According to ωB97M-V//r²SCAN+rVV10, TiCl4 adsorbed on hydroxylated monoclinic HfO2(001), with 7.6 bridging OH per nm² (coverage 0.95 per nm², intact) (remark: not checked against measurements) has an adsorption energy (negative if bound) of -2.30 eV.

According to RPBE-D3//r²SCAN+rVV10, octafluorocyclobutane adsorbed on Si(100)-(2×1), with one F on each dimer atom (molecularly adsorbed at 0.85 per nm²) (remark: not checked against measurements) has an adsorption energy (negative if bound) of -0.10 eV.

According to RPBE, bromine adatom on a clean rhodium (111) surface (adsorbate loading of 1.01 per nm²) (remark: the same calculation in r2SCAN+rVV10 missed its lab check) has an adsorption energy (negative if bound) of -2.82 eV and an adsorption energy (against half a free Br2 molecule) of -1.70 eV.

At the rev-vdW-DF2//r²SCAN+rVV10 level, BuPO3H2 adsorbed on hydroxylated α-Al2O3(0001), with 15.3 bridging OH per nm² (molecularly adsorbed at 0.73 per nm²) (remark: not checked against measurements) shows an adsorption energy (negative if bound) of -1.45 eV.

According to RPBE//rev-vdW-DF2, N2H4 adsorbed on Cl-precovered Ru(0001) with 6.9 Cl atoms per nm² (slab area 1.02 × 10⁻¹⁴ cm² per cell) (remark: the same calculation in rev-vdW-DF2 missed its lab check on clean surfaces) has an adsorption energy (negative if bound) of -0.59 eV and a change in adsorption energy from the clean surface (positive if weaker) of 0.20 eV.

At the rev-vdW-DF2//r²SCAN+rVV10 level, SiMe4 adsorbed on Ge(100)-(2×1), with one Cl on each dimer atom (coverage 0.78 per nm², intact) (remark: not checked against measurements) shows an adsorption energy (negative if bound) of -0.25 eV.

According to vdW-DF2, CH2F2/Ir(111), clean surface (molecularly adsorbed at 0.98 per nm²) (remark: the same calculation in r2SCAN+rVV10 missed its lab check) has an adsorption energy (negative if bound) of -0.22 eV.

At the r²SCAN+rVV10//rev-vdW-DF2 level, Al(CH3)Cl2* on Al/Sc-terminated Al3Sc(111) (remark: the same calculation in rev-vdW-DF2 missed its lab check) shows an adsorption energy (negative if bound) of -1.76 eV and a formation energy (against Al(s), CH4(g), HCl(g) and H2(g)) of -3.30 eV.

According to RPBE//rev-vdW-DF2, SiH3Cl adsorbed on Ru/Si-terminated CsCl-type RuSi(110) (remark: the same calculation in rev-vdW-DF2 missed its lab check; some starts fell apart, so it may be short-lived) has an adsorption energy (negative if bound) of -0.93 eV and a formation energy (against SiH4(g), HCl(g) and H2(g)) of -1.61 eV.

At the rev-vdW-DF2 level, benzene adsorbed on W(110), with half a layer of O in threefold hollows (2×1) (molecularly adsorbed at 0.88 per nm²) (remark: not checked against measurements) shows an adsorption energy (negative if bound) of -0.57 eV.

According to r²SCAN+rVV10//rev-vdW-DF2, BH3/Cu(111) (remark: the same calculation in rev-vdW-DF2 missed its lab check) has an adsorption energy (negative if bound) of -1.79 eV.

At the r²SCAN+rVV10//rev-vdW-DF2 level, HI adsorbed on Si-terminated tetragonal MoSi2(112) (remark: the same calculation in rev-vdW-DF2 missed its lab check; some starts fell apart, so it may be short-lived) shows an adsorption energy (negative if bound) of -0.34 eV.

At the r²SCAN+rVV10//rev-vdW-DF2 level, Co(0001) with adsorbed BH2OC(CH3)(CHC(CH3)(O)) (remark: the same calculation in rev-vdW-DF2 missed its lab check) shows an adsorption energy (negative if bound) of -1.91 eV and a formation energy (against BH3(g), H2O(g), CH4(g) and H2(g)) of 2.35 eV.

According to RPBE-D3//r²SCAN+rVV10, BMe3 adsorbed on α-cristobalite SiO2(101) with 4.9 single silanols per nm² (coverage 0.61 per nm², intact) (remark: the same calculation in r2SCAN+rVV10 missed its lab check) has an adsorption energy (negative if bound) of -0.36 eV.

According to RPBE//rev-vdW-DF2, Ir(CH2CHCH2)(CO)3* on Al/Ir-terminated IrAl(110) (remark: the same calculation in rev-vdW-DF2 missed its lab check; some starts fell apart, so it may be short-lived) has an adsorption energy (negative if bound) of -1.69 eV and a formation energy (against Ir(s), CH4(g), H2O(g) and H2(g)) of 8.23 eV.

According to RPA@PBEsol//r²SCAN+rVV10, adsorbed SiCl4 on a bare monoclinic ZrO2 (-111) surface (molecularly adsorbed at 0.75 per nm²) (remark: not checked against measurements; at best metastable, as a reacted form is lower in r2SCAN+rVV10) has an adsorption energy (negative if bound) of -1.45 eV.

According to HSE06-D3//r²SCAN+rVV10, octafluorocyclobutane adsorbed on hydroxylated hexagonal La2O3(0001), with 10.0 OH per nm² (molecularly adsorbed at 0.83 per nm²) (remark: not checked against measurements; one of several forms of this termination; the surface is metastable, as it has a lower form; a bond of the surface opens) has an adsorption energy (negative if bound) of -0.45 eV.

At the RPBE-D3//r²SCAN+rVV10 level, CO2 on (2×1) Si0.5Ge0.5(100) with the dimer dangling bonds saturated by hydrogen, one H per dimer atom (molecularly adsorbed at 0.82 per nm²) (remark: not checked against measurements; one random arrangement of the alloy) shows an adsorption energy (negative if bound) of -0.16 eV.

According to rev-vdW-DF2, the TMCS/Mo(110) adsorption system with a bare substrate surface (molecularly adsorbed at 0.89 per nm²) (remark: the same calculation in r2SCAN+rVV10 missed its lab check; at best metastable, as a reacted form is lower in r2SCAN+rVV10) has an adsorption energy (negative if bound) of -0.69 eV.

At the rev-vdW-DF2 level, SiI3OC(CH3)(CHC(CH3)(O))(ads) on PtSi(011) with Si surface termination (axis convention b < a < c) (remark: this method missed its lab check; a lower, chelated state may have been missed) shows an adsorption energy (negative if bound) of -2.74 eV and a formation energy (against CH4(g), H2O(g), SiH4(g), HI(g) and H2(g)) of 0.17 eV.

At the ωB97M-V//r²SCAN+rVV10 level, SiH4 adsorbed on GaAs(100)-(2×2), ending in As dimers with one H each (molecularly adsorbed at 0.78 per nm²) (remark: not checked against measurements) shows an adsorption energy (negative if bound) of -0.32 eV.

At the rev-vdW-DF2 level, hydrogen adatom on a clean rhenium (0001) surface (adsorbate loading of 0.95 per nm²) (remark: the same calculation in r2SCAN+rVV10 missed its lab check) shows an adsorption energy (negative if bound) of -3.18 eV and an adsorption energy (against half a free H2 molecule) of -0.75 eV.

According to RPBE-D3//r²SCAN+rVV10, pyridine adsorbed on a free monolayer of MoS2, with one top S in 16 missing (coverage 0.72 per nm², intact) (remark: not checked against measurements) has an adsorption energy (negative if bound) of -0.50 eV.

At the rev-vdW-DF2//r²SCAN+rVV10 level, 3-hexyne adsorbed on hydroxylated anatase TiO2(001), with 4.7 terminal OH per nm² (molecularly adsorbed at 0.78 per nm²) (remark: not checked against measurements; the real surface's reconstruction is left out) shows an adsorption energy (negative if bound) of -0.66 eV.